DFT results

| compound | symmetry | system | functional | remark | substitution energy [eV] |
|---|---|---|---|---|---|
| tetragonal Fe<sub>2</sub>RbAs<sub>2</sub> | I4/mmm | Sr<sub>Rb</sub>, 1 out of 5 | PBEsol | - | -0.96 |
| monoclinic Ga<sub>4</sub>InAlP<sub>4</sub>As<sub>2</sub> | Cm | Si<sub>P</sub> (next to 1 Al and 3 Ga), 1 out of 12 | PBE | doubtful: it includes the strain energy of another functional's geometry | 1.79 |
| LaB4C2 | Amm2 | Cl substituting for C, 1 in 8 | MACE-MPA-0 (machine-learned potential) | - | 2.54 |
| orthorhombic TaTiSi<sub>2</sub> | Immm | Hf<sub>Ti</sub>, 1 out of 8 | PBEsol | - | 0.34 |
| fergusonite YNbO4 | C2/c | Ta substituting for Nb, 1 in 4 | PET-OMat-S (machine-learned potential) | - | -0.98 |
| rhombohedral Cr2S3 | R-3 | As substituting for S, 1 in 18 | PBEsol | - | 1.52 |
| tetragonal WSi<sub>2</sub> | I4/mmm | Re<sub>W</sub>, 1 out of 9 | PBE | doubtful: it includes the strain energy of another functional's geometry | 0.25 |
| trigonal Ga<sub>2</sub>NP | P3m1 | Si<sub>N</sub> (site 1 of 2), 1 out of 8 | PBEsol | - | 1.90 |
| InAlN2 | I-42d | Sn substituting for In, 1 in 8 | r²SCAN+rVV10 | doubtful: it includes the strain energy of another functional's geometry | 1.33 |
| trigonal TaSiC<sub>2</sub> | P3m1 | P<sub>C</sub> (site 3 of 6), 1 out of 18 | PET-OMAD-S (machine-learned potential) | - | 0.48 |
| rhombohedral Ga<sub>2</sub>InScO<sub>6</sub> | R3 | Hg<sub>In</sub>, 1 out of 4 | PBEsol | - | 4.72 |
| Cu3Au-type PbPt<sub>3</sub> | - | Al<sub>Pb</sub>, 1 out of 8 | PBEsol | - | -2.49 |